Calculations on a neutral vacant O site (Va_O) (site 3 of 4) in Mg3Zn4O7 (space group Imm2) (28-atom cell) with RS-DDH yield a calculated widest gap near the Fermi level of 3.355 eV and a calculated gap between filled and empty levels of 3.355 eV.
With DFT-r2SCAN, we obtain for a neutral vacant Sc site (Va_Sc) (8-fold site) in Sc4Pd2AgIn (space group R-3m) (32-atom cell, from the pure elements) a formation energy of 1.9 eV.
With DFT (LDA), we obtain for Ba2MgGa7 (space group P-4m2) a density of states within about 0.4 eV of the Fermi level of 0.311 states/eV per atom.
Calculations on a neutral Ir vacancy in SrIrGe3 (space group I4mm) (25-atom cell) with r²SCAN+SOC yield a density of states within about 0.4 eV of the Fermi level of 0.359 states/eV per atom.
With DFT-r2SCAN, we obtain for a neutral Zn-on-Cu antisite in Ru2CuZn9 (space group P4/mmm) (48-atom cell, from the pure elements) a formation energy of 0.2 eV.
Calculations on a Sc dopant on an Al site (Sc_Al) (site 2 of 2) in Zn3Al2Sn3N8 (space group P-4) (1 in 4) with DFT-PBEsol yield a calculated widest gap near the Fermi level of 0.747 eV and a calculated gap between filled and empty levels of 0.747 eV.
Calculations on CoNi4Cu5 (space group C2/m) with EAM (force field) yield a lowest optical phonon at the zone centre (negative if imaginary) of 104.4 cm⁻¹.
Calculations on the (1 1 0) surface of V2CoPd (space group P4/mmm) (5.5 Å film) with r²SCAN+rVV10 yield a surface energy of 2.8 J/m2.
With DFT-r2SCAN, we obtain for SnZr2STe4Se (space group Cm) (remark: doubtful: it relaxed to a cell whose proportions differ from the given one's by over 8%) a transverse speed of sound in a polycrystal of 1.461 km/s and an elastic Debye temperature of 152.6 K.
Calculations on a Cd dopant on an In site (Cd_In) in ordered Sc0.6In0.2Ga0.2N (space group R3m) (1 in 4) with DFT-HSE06 (remark: doubtful: it includes the strain energy of another functional's geometry) yield a substitution energy of 2.3 eV.
With DFT-PBEsol, we obtain for a Pb dopant on a Ge site (Pb_Ge) in Pd6Ge2As (space group P31m) (1 in 12) a substitution energy of 1.1 eV.
With r²SCAN+rVV10, we obtain for Cu2O (space group Pn-3m) a calculated widest gap near the Fermi level of 0.810 eV and a calculated gap between filled and empty levels of 0.810 eV. Experimentally, Cu2O (Pn-3m) has a band gap of 2.2 eV (0 K).
Calculations on the (11-20) surface of Ni2AuSn2 (space group P3m1) (8.5 Å film) with DFT (LDA) (remark: doubtful: it includes the strain energy of another functional's geometry) yield a surface energy of 1.5 J/m2.
Calculations on a Bi dopant on a S site (Bi_S) in ordered Rb1.5K0.5S (space group P-4m2) (1 in 8) with TASK yield a calculated widest gap near the Fermi level of 2.113 eV and a calculated gap between filled and empty levels of 1.146 eV.
Calculations on La8PtPd5 (space group I-4) with DFT-r2SCAN yield a lattice constant a of 9.183 Å and a lattice constant c of 9.200 Å.
With DFT-r2SCAN, we obtain for the (100) surface of LaTeSe2O (space group P4/nmm) (4.1 Å film) a calculated band gap of 0.0 eV.
Calculations on ScRuPtSn (space group I-4m2) with PET-OMat-S (machine-learned potential) yield an elastic constant C44 of 81.12 GPa, a Poisson's ratio (Hill average) of 0.300, a longitudinal speed of sound in a polycrystal of 4.800 km/s, a transverse speed of sound in a polycrystal of 2.563 km/s and an elastic Debye temperature of 330.7 K.
With DFT-r2SCAN, we obtain for Zr3CrAl2C2 (space group P3m1) a density of states within about 0.4 eV of the Fermi level of 0.383 states/eV per atom, a spin polarisation near the Fermi level of 10.55 % and a largest spin moment on one atom of 2.168 μB.
Calculations on a neutral Ag-on-Pt antisite defect (Ag_Pt) in Sc3Pt2Ag3 (space group P31m) (24-atom cell) with DFT-HSE06 yield a density of states within about 0.4 eV of the Fermi level of 0.483 states/eV per atom.
With DFT-HSE06, we obtain for CaLaPTe (space group R3m) a formation energy of -1.8 eV/atom.
Calculations on Ca4MgTe3S2 (space group Imm2) with optB88-vdW yield a formation energy of -1.9 eV/atom.
With DFT-r2SCAN, we obtain for Mg substituting for Sc in ScGaAlInN4 (space group Pm) (1 in 4) a lattice constant a of 5.432 Å, a lattice constant b of 3.290 Å, a lattice constant c of 5.728 Å, a mean distance from the doped site to its 4 nearest neighbours of 2.053 Å and a change in volume per atom of -0.739 %.
Calculations on the (11-20) surface of Pt3Pd2Zn4 (space group P-3m1) (8.5 Å film) with DFT-PBEsol yield a work function of 5.0 eV.
With DFT-PBEsol, we obtain for the (001) surface of V3Mo (space group Cmcm) (8.6 Å film) a surface energy of 2.8 J/m2.